Computed values

Calculations on an N dangling bond (backed by two Si) near the interface of Si3N4 on the polar faces of GaN (1.8 Å into the amorphous Si3N4 from interface 2, the N face, (000-1), of GaN against Si3N4, total charge +1, reaction: among the atoms of N-H + H on an anion, a step that breaks N-H, N-Si and N-H and forms N-H, N-Si and N-H) with r2SCAN (remark: one path at one site in one model; not checked against measurements) yield a relative IS energy (reference: neutral dangling bond alone + H2 gas + hole at Ev of GaN) of -3.98 eV and an EFS relative to isolated DB⁰ + H2(g) + h⁺ at the GaN VBM of -4.96 eV.